First-principles data

Crystal, Symmetry, Functional, Remark, Bulk over shear modulus, Longitudinal sound speed [km/s], Transverse sound speed [km/s], Mean sound speed [km/s], Debye temperature [K], Minimum lattice thermal conductivity [W/(m K)]
monoclinic La2NiRhO6, C2/m, r²SCAN+U, -, 3.61, 5.69, 2.56, 2.89, 373, 1.1
Ba2Sc2O5, Ima2, r²SCAN, -, 2.13, 5.90, 3.17, 3.54, 416, 1.1
Al2CO, R-3m, r²SCAN, -, 1.49, 10.6, 6.31, 6.98, 968, 2.8
orthorhombic Ba2BiAs2, Immm, r²SCAN+rVV10, "metallic, and in good metals electrons carry most of the heat", 2.30, 3.27, 1.72, 1.92, 181, 0.37